Calculated properties

According to r²SCAN, Al on In's site next to N on O's site in bixbyite In2O3 (space group Ia-3) (charge +1, on the In site with 6 O at 2.13 to 2.23 Å) (remark: such values missed their lab check, which had only other elements) has an initial-state chemical shift of the indium 3d binding energy, referenced to the perfect host, for the atom with the 3rd highest value among 3 distinct kinds located 3.0 Å from the centre of the defect of 0.13 eV, an initial-state In 3d core-level binding energy shift relative to the pristine crystal for an atom 3.0 Å from the defect center (2nd highest value among 3 inequivalent site types at that distance) of 0.23 eV, an initial-state ΔEB(In 3d), defective minus perfect crystal, for a single atom 3.0 Å from the defect centre (highest signed value of 3 site types there) of 0.64 eV, an initial-state In 3d core-level binding-energy shift relative to the perfect crystal, averaged over 2 atoms 3.7 Å from the defect center of 0.35 eV and an In 3d EB(defective) − EB(pristine) in the initial-state picture for an atom 3.8 Å from the defect centre of 0.66 eV.